{"formula": "a 2-atom Al cluster on TiN(111), with a full layer of O in the places of the next N", "case": "lowest form found, unreacted with the surface", "xc": "DFT (PBEsol)", "remark": "the same calculation in r2SCAN+rVV10 missed its lab check; an idealized termination", "E_b/n relative to isolated adatoms (positive = attractive) [eV]": -0.09, "energy cost of splitting off one atom as an isolated adatom [eV]": -0.18, "energy per atom relative to the bulk metal [eV]": 0.16, "per-atom atomization energy of the supported cluster, to free atoms and the bare surface [eV]": 3.65}
{"formula": "cluster of 2 Cu atoms on the 2×1-reconstructed Si(100) surface with one Cl adsorbed on each dimer atom", "case": "most favorable adsorption geometry found, cluster unreacted with the surface", "xc": "HSE06+D3(BJ)//r²SCAN+rVV10", "remark": "the same calculation in r2SCAN+rVV10 missed its lab check; an atom lies within the surface; rests on an intact structure that is metastable against reacting with the surface", "E_b/n relative to isolated adatoms (positive = attractive) [eV]": 0.28, "energy cost of splitting off one atom as an isolated adatom [eV]": 0.56, "per-atom atomization energy of the supported cluster, to free atoms and the bare surface [eV]": 2.08}
{"formula": "Rh5 cluster adsorbed on clean alpha-Al2O3(0001)", "case": "most favorable adsorption geometry found, cluster unreacted with the surface", "xc": "DFT (PBEsol)", "remark": "the same calculation in r2SCAN+rVV10 missed its lab check; the flat form isn't level", "E_b/n relative to isolated adatoms (positive = attractive) [eV]": 1.87, "energy cost of splitting off one atom as an isolated adatom [eV]": 2.41, "energy per atom relative to the bulk metal [eV]": 2.33, "per-atom atomization energy of the supported cluster, to free atoms and the bare surface [eV]": 4.34, "splitting energy into 3-atom + 2-atom adsorbed clusters [eV]": 4.02}
{"formula": "supported Ni_2 cluster on a single layer of MoS2", "case": "most favorable adsorption geometry found, cluster unreacted with the surface", "xc": "DFT (PBEsol)", "remark": "the same calculation in r2SCAN+rVV10 missed its lab check", "E_b/n relative to isolated adatoms (positive = attractive) [eV]": 0.04, "energy cost of splitting off one atom as an isolated adatom [eV]": 0.08, "energy per atom relative to the bulk metal [eV]": 1.38, "per-atom atomization energy of the supported cluster, to free atoms and the bare surface [eV]": 4.08}
{"formula": "4-atom Pd cluster on the Mo(110) surface", "case": "most favorable adsorption geometry found, cluster unreacted with the surface", "xc": "RPBE", "remark": "the same calculation in r2SCAN+rVV10 missed its lab check", "E_b/n relative to isolated adatoms (positive = attractive) [eV]": 0.05, "energy cost of splitting off one atom as an isolated adatom [eV]": 0.09, "per-atom atomization energy of the supported cluster, to free atoms and the bare surface [eV]": 3.82, "splitting energy into 2-atom + 2-atom adsorbed clusters [eV]": 0.14}
{"formula": "a 2-atom Rh cluster on Ru(0001), with a full layer of H in fcc hollows", "case": "lowest form found, including any reaction with the surface", "xc": "r²SCAN+rVV10", "remark": "this method missed its lab check; it reacts with the surface, and a lower structure may well be missing", "E_b/n relative to isolated adatoms (positive = attractive) [eV]": 0.50, "energy per atom relative to the bulk metal [eV]": 1.29, "per-atom atomization energy of the supported cluster, to free atoms and the bare surface [eV]": 4.50}
{"formula": "6-atom Pd cluster on the Cu(111) surface", "case": "most favorable adsorption geometry found, cluster unreacted with the surface", "xc": "RPBE", "remark": "the same calculation in r2SCAN+rVV10 missed its lab check; a larger cell may hold a lower, longer shape", "E_b/n relative to isolated adatoms (positive = attractive) [eV]": 0.34, "energy cost of splitting off one atom as an isolated adatom [eV]": 0.52, "per-atom atomization energy of the supported cluster, to free atoms and the bare surface [eV]": 2.86, "splitting energy into 4-atom + 2-atom adsorbed clusters [eV]": 0.72, "splitting energy into 3-atom + 3-atom adsorbed clusters [eV]": 0.75}
{"formula": "a 5-atom Ir cluster on monolayer WSe2", "case": "lowest form found, unreacted with the surface", "xc": "r²SCAN+rVV10", "remark": "this method missed its lab check", "E_b/n relative to isolated adatoms (positive = attractive) [eV]": 1.90, "energy cost of splitting off one atom as an isolated adatom [eV]": 3.33, "energy per atom relative to the bulk metal [eV]": 3.14, "per-atom atomization energy of the supported cluster, to free atoms and the bare surface [eV]": 4.44}
{"formula": "Au_4/TiC(100) (clean surface)", "case": "most favorable adsorption geometry found, cluster unreacted with the surface", "xc": "r²SCAN+rVV10", "remark": "this method missed its lab check", "E_b/n relative to isolated adatoms (positive = attractive) [eV]": 0.66, "energy cost of splitting off one atom as an isolated adatom [eV]": 0.69, "energy per atom relative to the bulk metal [eV]": 0.72, "per-atom atomization energy of the supported cluster, to free atoms and the bare surface [eV]": 3.09, "splitting energy into 2-atom + 2-atom adsorbed clusters [eV]": 1.36}
{"formula": "a 6-atom Pd cluster on bare monoclinic HfO2(-111)", "case": "lowest form found, unreacted with the surface", "xc": "r²SCAN+rVV10", "remark": "this method missed its lab check; rests on an intact structure that is metastable against reacting with the surface", "E_b/n relative to isolated adatoms (positive = attractive) [eV]": 0.73, "energy cost of splitting off one atom as an isolated adatom [eV]": 0.73, "per-atom atomization energy of the supported cluster, to free atoms and the bare surface [eV]": 3.10, "splitting energy into 4-atom + 2-atom adsorbed clusters [eV]": 1.50, "splitting energy into 3-atom + 3-atom adsorbed clusters [eV]": 1.93}
{"formula": "W_6 on the α-cristobalite SiO2(101) surface, surface F concentration 4.9 nm⁻²", "case": "most favorable adsorption geometry found, cluster unreacted with the surface", "xc": "DFT (PBEsol)", "remark": "the same calculation in r2SCAN+rVV10 missed its lab check; rests on an intact structure that is metastable against reacting with the surface", "E_b/n relative to isolated adatoms (positive = attractive) [eV]": 5.51, "energy cost of splitting off one atom as an isolated adatom [eV]": 6.89, "energy per atom relative to the bulk metal [eV]": 3.56, "per-atom atomization energy of the supported cluster, to free atoms and the bare surface [eV]": 5.59, "splitting energy into 3-atom + 3-atom adsorbed clusters [eV]": 8.79}
{"formula": "a 5-atom Ti cluster on bare θ-TaN(0001), ending in Ta", "case": "lowest form found, unreacted with the surface", "xc": "RPBE", "remark": "the same calculation in r2SCAN+rVV10 missed its lab check; a cluster changed between flat and heaped in this method", "E_b/n relative to isolated adatoms (positive = attractive) [eV]": 0.04, "energy cost of splitting off one atom as an isolated adatom [eV]": 0.13, "energy per atom relative to the bulk metal [eV]": -0.09, "per-atom atomization energy of the supported cluster, to free atoms and the bare surface [eV]": 4.90, "splitting energy into 3-atom + 2-atom adsorbed clusters [eV]": 0.10}